C (space group Fd-3m), Mg on C's site next to N on C's site, charge 0, spin 1/2, about Cs symmetry, nucleus: N with 3 C at 1.48 Å and 1 Mg at 1.80 Å, part of the defect, 3.04 Å from the atom with the most spin
functional: HSE06
smallest-magnitude principal value of the ¹⁴N hyperfine tensor: -1.24 MHz
nitrogen-14 hyperfine interaction tensor eigenvalue with the middle absolute value: -1.68 MHz
largest-magnitude principal component of the nitrogen-14 hyperfine interaction: -1.76 MHz
part of the ¹⁴N hyperfine constant a_iso due to core-electron spin polarization: -0.04 MHz

tetragonal (P42/nmc) Hf0.5Zr0.5O2 with Y on 6.25% of the cation sites and W on 3.12% of the cation sites, stress-free, one quasi-random Zr15Hf14Y2WO64 cell
functional: r2SCAN+rVV10
ECN of W: 4.5
average bond distance of W to its bonded neighbors: 1.850 Å
ECN of O: 3.3
average bond distance of O to its bonded neighbors: 2.136 Å

breaking of the Si-N bond by F⁻(aq) in silicon nitride modeled as the cluster Si(NH₂)F₂-N(SiH₃)₂, +3 explicit H2O, 1 M etchant, associative route, 2nd alternative to the lowest route found
functional: ωB97M-V/C-PCM//B3LYP-D4
remark: this method missed its lab check; ωB97M-V's Si-N barriers are far below those from measured etch rates
Gibbs free energy barrier at 25 °C (largest rise from the reactants or any preceding minimum): 74.0 kJ mol⁻¹

Cu(111) (clean surface), surface Cu atom (bonded to 9 Cu, and to Pt of the adsorbate; 0.1 Å above the adsorbate-free surface's top heavy atom; one of 3 alike) beside the adsorbed product of the step Pt(MeCp)Me3 → Pt(MeCp)Me2* + Me*, θ = 1.14 nm⁻²
functional: PBEsol ΔSCF on r2SCAN+rVV10 geometries
remark: its lab check passed, but had no case like this; the product may have lower forms
Cu 2p3/2 core-level binding energy (CLBE, Fermi-level reference, aligned to one measured peak): 932.49 eV
Cu 2p3/2 chemical shift referenced to the substrate's own Cu 2p3/2 line: -0.32 eV

monoclinic ZrO₂, defect pair of substitutional yttrium on the zirconium site and substitutional fluorine on the oxygen site, 0 charge state, on the oxygen site with 3 zirconium neighbors between 2.05 and 2.16 Å
functional: r2SCAN
Bader charge of one O atom 3.1 Å from the defect center: -1.31 e
Bader charge of one O atom 3.3 Å from the defect center: -1.36 e
O Bader charge averaged over 2 atoms located 3.4 Å from the center of the defect: -1.36 e
O Bader charge averaged over 2 atoms of the type with the lower signed value among 2 types 3.6 Å from the defect center: -1.33 e
partial charge q from Bader analysis of one O atom 3.6 Å away from the defect center, the higher in signed value of 2 types there: -1.30 e
Bader charge of one O atom 4.8 Å from the defect center: -1.35 e

a-InZnO (In:Zn = 1:5), Zn atom (neighbours O at 1.93, 1.98, 2.02 and 2.40 Å; nearest metal Zn at 2.98 Å; 2.41 Å from the defect) at interstitial H (charge +1; as a hydroxyl; nearest metals Zn at 2.3 Å, Zn at 2.4 Å, Zn at 2.5 Å, Zn at 2.6 Å and Zn at 3.1 Å)
functional: HSE06 ΔSCF on r2SCAN geometries
remark: not checked against measurements; a learned potential made the glass; without the cell's charged background, about 0.2 eV higher per unit of positive charge
Zn 2p core-level binding energy shift relative to the Zn average in the defect-free film: 0.83 eV

c-SrTiO₃:Mo (Pm-3m) with Mo_Ti on 12.5% of Ti sites, 2.1×10²¹ cm⁻³, neutral dopants on a regular lattice, r2SCAN cell of the dopant-free crystal, SOC off
functional: r2SCAN
remark: not checked against measurements; its carriers are neither clearly free nor bound
theoretical average position of the spin-majority impurity-derived gap band with respect to the valence band top: 2.19 eV
theoretical lower edge of the majority-spin in-gap impurity band relative to the VBM: 1.65 eV
theoretical energy above E_v of the top of the majority-spin impurity band in the band gap: 2.47 eV
filling fraction of the dopant-induced majority-spin band in the gap: 67 %
percentage molybdenum character of the dopant-induced in-gap band in the majority spin channel: 58 %
projection of the spin-up (majority) in-gap impurity band onto the atoms adjacent to Mo: 15 %

a-GaZnO (Ga:Zn = 5:1), Ga atom (bonded to 4 O and 1 H; to 5 O without the defect; 1.77 Å from the defect) at an O vacancy holding one H (charge +1; as H on metal; the missing O was bonded to 3 Ga; nearest metals Ga at 1.9 Å, Ga at 2.0 Å, Ga at 2.3 Å, Ga at 3.4 Å and Ga at 3.4 Å)
functional: r2SCAN
remark: such values missed their lab check; a learned potential made the glass
nuclear quadrupole coupling constant C_Q of ⁷¹Ga: 7.4 MHz
η (EFG): 0.41

AlAs(110), otherwise clean, reaction H* + H* → H2(g) (recombinative desorption) at two bonded surface atoms (Al-H and As-H), 1.36 nm² surface cell
functional: RPBE//r2SCAN+rVV10
remark: not checked against measurements
ΔE_rxn (to separated products): -0.05 eV
ΔE_rxn to the adsorbed products, prior to product desorption: 0.01 eV
energy of desorption of the volatile reaction product: -0.06 eV

a-In–Ga–Zn–O with cation ratio In:Ga:Zn = 3:1:1, O atom (bonded to 2 In and 1 Ga; 2.88 Å from the defect) at an O vacancy holding one H (charge +1; as H on metal; the missing O was bonded to 3 In; nearest metals In at 2.0 Å, In at 2.1 Å, In at 2.3 Å, Zn at 2.8 Å and Ga at 3.3 Å)
functional: r2SCAN
remark: not checked against measurements; a learned potential made the glass; includes a lasting rearrangement of the glass; without the cell's charged background, about 0.2 eV higher per unit of positive charge; with the core hole its sign may differ
O 1s binding energy shift without final-state effects, relative to the O average in the defect-free film: 0.13 eV
change in the atom's initial-state O 1s binding energy on introducing the defect: -0.06 eV

2H-MoTe₂ (monolayer, free-standing), defect: CH₃_Te
functional: r2SCAN+rVV10 + spin-orbit coupling
remark: the same atoms are lower as another defect; such values missed their lab check
transition level ε(-/2-) measured from the VBM: 1.66 eV
transition level ε(-/2-) measured down from the CBM: -0.62 eV
ε(-1/-2) − E_vac: -3.29 eV

4H-SiC (space group P63mc), As on Si's site next to S on C's site, 4H polytype, charge +1, on the Si site with 4 C at 1.89 to 1.90 Å and the C site with 4 Si at 1.88 to 1.90 Å, atom: C with 3 Si at 1.86 to 1.92 Å and 1 As at 1.92 Å, 1.9 Å from the defect
functional: r2SCAN ΔSCF
remark: such values missed their lab check
carbon 1s core-electron binding energy minus its value at the same site in the defect-free lattice: 0.60 eV
C 1s BE shift referenced to the mean over C sites in the pristine host: 0.63 eV
C 1s initial-state CLS vs. the equivalent site in defect-free bulk: 0.87 eV
ΔE_B(C 1s) due to final-state effects (vs. the same site in the pristine host): -0.27 eV

clean (010) face of orthorhombic NiSi (Pnma, shortest axis b), C atom (bonded to O and Co, and to Ni of the surface; one of 2 alike) of intact adsorbed dicobalt hexacarbonyl tert-butylacetylene, θ = 0.44 nm⁻²
functional: r2SCAN ΔSCF on r2SCAN+rVV10 geometries
remark: its lab check passed, but had no case like this; the thin slab distorts; the surface is metastable, as it has a lower form; partly dissociated, with a bond stretched by over 18%; a bond of the surface opens
C 1s core-level binding energy (CLBE, Fermi-level reference, aligned to one measured peak): 285.65 eV

HfO₂/SiO₂ gate stack on Si(001), Hf atom (bonded to 5 O at 1.89 to 2.20 Å; 2.8 Å into the amorphous HfO2 from the SiO2/HfO2 interface nearest the channel's lower face) in a stack
functional: r2SCAN ΔSCF on HSE06 geometries
remark: atoms' shifts narrowly missed their lab check; one small model of the interface; a final state kept from drawing electrons into an empty level; the frozen core made Hf's shifts 21% too large in test molecules
Hf 4f chemical shift from the average binding energy in the bulk-like region of the amorphous HfO₂: -0.07 eV

aqueous conversion of [Mn(SO4)(H2O)5]⁺ (octahedral, quintet, ligand bound by 1 sulfuryl O) to [Mn(SO4)(H2O)4]⁺ (octahedral, quintet, ligand bound by 2 sulfuryl O), balanced by liquid water; ligand, in any protonation state: sulfate
functional: LC-ωPBE-D3(BJ)/SMD//B3LYP-D4 with no outer waters
remark: not checked against measurements
ΔG° at 25 °C: -6.5 kJ mol⁻¹

F at an interstitial site in amorphous In-Ga-Zn oxide (In:Ga:Zn = 1:3:6 at. ratio), site mean
functional: DD-PBE0
remark: a learned potential made the glass; not checked against measurements; a lower hop is often missed; one hop doesn't show how mobile it is
smallest single-hop migration energy barrier for F at charge -1: 0.85 eV

a-InGaO (In:Ga = 3:1), O atom (of a hydroxyl; neighbours In at 2.24 Å (which has 6 O), In at 2.28 Å (5 O), In at 2.33 Å (6 O); H at 1.004 Å; 1.0 Å from the defect) at interstitial H (charge +1; as a hydroxyl; nearest metals In at 2.6 Å, In at 2.6 Å, In at 2.6 Å, In at 2.8 Å and In at 3.2 Å)
functional: r2SCAN with a full core hole
remark: such values missed their lab check; a learned potential made the glass; includes a lasting rearrangement of the glass
O K-edge XAS onset shift vs. the same atom in the defect-free structure: 1.52 eV
O K-edge NEXAFS centroid shift referenced to the same atom without the defect: 1.07 eV

gas-phase dissociative ionization e⁻ + CrO2Et2 → CrO2Et⁺ + C2H5 + 2 e⁻
functional: ωB97M-V//ωB97X-D3(BJ)
remark: not checked against measurements
thermochemical threshold at 0 K: 10.91 eV

reaction Al(CH3CH(CH2)CH3)3* → Al(CH3CH(CH2)CH3)2* + CH3CH(CH2)CH3* on Al-terminated RuAl(100) precovered with 1.9 Me-amd per nm², 1.61 nm² cell, Me-amd: N,N'-dimethylacetamidinate
functional: r2SCAN+rVV10//rev-vdW-DF2
remark: the same calculation in rev-vdW-DF2 missed its lab check on clean surfaces' barriers; the barrier may be far too high, as the path may not begin at the reactant's lowest pose; the saddle has no imaginary mode on a rigid slab; the clean surface was searched harder than the layer
coverage-induced shift of the transition-state energy from its clean-surface value, both relative to the gas phase: 0.05 eV

zinc-blende GaP (space group F-43m), Cd on Ga's site next to O on P's site, charge -2, atom: O with 2 Ga at 1.87 Å and 1 Cd at 2.32 Å, part of the defect
functional: r2SCAN
QTAIM atomic charge of O in the ground state: -1.19 e

a-GaZnO (Ga:Zn = 2:1), Zn atom (bonded to 4 O; 2.41 Å from the defect) at an O vacancy holding two H (charge 0; as two H on metals; the missing O was bonded to 2 Ga and 2 Zn; nearest metals Zn at 1.7 Å, Ga at 2.0 Å, Ga at 2.2 Å, Zn at 2.4 Å and Zn at 3.5 Å)
functional: LAK on r2SCAN geometries
remark: such values missed their lab check; a learned potential made the glass; the sign means little, as η is near 1
⁶⁷Zn NQCC (C_Q): -23.1 MHz

Cl-covered AlN(10-10) at a coverage of 13.0 Cl atoms/nm², starting from the clean surface, surface unit cell of 0.93 nm²
functional: HSE06//r2SCAN+rVV10
remark: a rebuilt layer, which a real surface needn't reach
ΔV_vac relative to the unmodified surface, referenced to the bulk-like potential in the slab interior: 2.54 eV

W-doped Zn₂SnO₄ (P₄₁₂₂), 6.25% W_Zn, 1.5×10²¹ cm⁻³, neutral impurity under periodic boundary conditions, site surrounded by 6 O, site-symmetry group 2, cell held at the undoped r2SCAN lattice, without spin-orbit coupling
functional: HSE06 on r2SCAN geometries
remark: not checked against measurements; one dopant per cell can't show mixed charge states
number of delocalised electrons contributed per dopant: 1

OH-terminated α-Al₂O₃(0001) with 15.3 bridging OH nm⁻², band of the symmetric Si-C stretch of CH3 bonded to Si (one mode per cell) at the reacting site before the step O-H* + O-SiMe2(NMe2)* → (O)2SiMe2* + HNMe2 (earlier: SiMe2(NMe2)2 binds at O-H and loses NMe2 as HNMe2), 1.4 nm² supercell
functional: r2SCAN+rVV10
remark: such values missed their lab check in r2SCAN+rVV10
harmonic vibrational frequency: 682 cm-1

Ag_5/β-Si₃N₄(10-10), NH₂ density 4.5 nm⁻², NH density 4.5 nm⁻², adsorption only, no surface reaction
functional: PBEsol
remark: the same calculation in r2SCAN+rVV10 missed its lab check
E_upright/heaped − E_flat: -0.10 eV

clean (010) surface of β-Ga₂O₃, Al atom (in AlCl2; bonded to 2 Cl, and to 2 O of the surface) of reacted AlCl3 (split into AlCl2 (on Ga and O) and Cl (on Ga)), θ = 0.73 nm⁻²
functional: r2SCAN on r2SCAN+rVV10 geometries
remark: the surface is metastable, as it has a lower form; other products may be lower
atoms-in-molecules (AIM) charge on Al in the ground state: 2.43 e
atoms-in-molecules (AIM) charge on Al with the core vacancy present and its charge counted: 2.74 e
increase in the adsorbate's Bader electron population with the core hole (an overestimate of the charge transfer): 0.30

reaction Ti(CH3)2Cp2* + H* → Ti(CH3)2(Cp)* + CpH* on Si/Ti-terminated C54-TiSi2(131) (axes a < b < c)
functional: harmonic transition-state theory on rev-vdW-DF2
remark: this method missed its lab check on barriers; the path may rise further; only an estimate, as no saddle converged
log10 k_fwd (s⁻¹ per site, unit coverages) at 200 °C: 6.7
log10 k_fwd (s⁻¹ per site, unit coverages) at 300 °C: 7.7
log10 k_fwd (s⁻¹ per site, unit coverages) at 400 °C: 8.4
log10 of the reverse rate coefficient in s⁻¹ per surface site at 300 °C, for unit coverages of the reacting species: -3.3

Sc on Hf's site near the interface of monoclinic HfO2(001) on amorphous SiO2, 1.1 Å into the monoclinic HfO2 from interface 2, at a site bonded to 7 O
functional: HSE06
remark: one site in one model
integrated spin density in charge state +1: 0.00 μB
shortest interatomic distance from the Sc atom to a bonded neighbour, O, charge state +1: 1.899 Å
IAO atomic charge of Sc for the defect in charge state +1: 1.38 e

polar orthorhombic (Pca21) Hf₀.₂₅Zr₀.₇₅O₂ with Mg on 6.25% of the cation sites and compensating vacancies on 3.12% of the O sites, σ = 0, one Zr₂₃Hf₇Mg₂O₆₂ SQS supercell, coherent polarization reversal with polar/spacer layer exchange
functional: PBEsol
remark: not checked against measurements
energy barrier for polarization reversal: 45.0 meV per formula unit
energy of the polarization-reversed state with respect to the starting state, for a fixed dopant arrangement: 37.1 meV per formula unit
ferroelectric polarization P_s along c, half of the total reversal 2P_s: 45.4 μC/cm2

a-In–Ga–Zn–O with cation ratio In:Ga:Zn = 2:1:1, In atom (bonded to 6 O; 3.85 Å from the defect) at an O vacancy holding two H (charge 0; as two H on metals; the missing O was bonded to 1 In, 2 Ga and 1 Zn; nearest metals Ga at 1.7 Å, Zn at 1.8 Å, In at 2.2 Å, Ga at 3.1 Å and In at 3.7 Å)
functional: HSE06 on r2SCAN geometries
remark: such values missed their lab check, which had only other elements; a learned potential made the glass
C_Q(¹¹⁵In): 110 MHz

otherwise H-saturated Ge(001)(2×1), reaction SiF4(g) → SiF3* + F* (dissociative adsorption) at the two atoms of one dimer (bare Ge and bare Ge), surface cell area 2.56 nm²
functional: r2SCAN+rVV10
d(Si-Ge) of the new bond, product: 2.35 Å
d(F-Ge) of the new bond, product: 1.76 Å

α-cristobalite SiO₂(101) with a single-silanol surface concentration of 4.9 × 10¹⁴ cm⁻², reaction O-H* + O-SiH3* → (O)2SiH2* + H2 (later ligand exchange; following O-H* + SiH3(NiPr2) → O-SiH3* + HNiPr2; the grafted Si is bonded to one O of the surface), 1.63 nm² surface cell
functional: HSE06-D3(BJ)//r2SCAN+rVV10
theoretical HOMO–LUMO gap of the thin slab before reaction (including surface states): 7.51 eV
highest occupied level of the slab relative to the vacuum level before the reaction: -8.86 eV
energy of the slab's lowest unoccupied state relative to the vacuum level before reaction: -1.35 eV
theoretical band gap E_g of the thin slab with surface states at the transition-state geometry: 6.42 eV
theoretical thin-slab E_g including surface states after reaction and desorption of any gaseous byproduct: 7.49 eV
vacuum-aligned highest occupied eigenvalue of the slab in the final state without any gas-phase product: -8.79 eV